r²SCAN predicts that Sc5RhPt2 (Pbam) has a Sc–Rh nearest-neighbor distance of 2.52 Å and a Sc–Pt nearest-neighbor distance of 2.62 Å.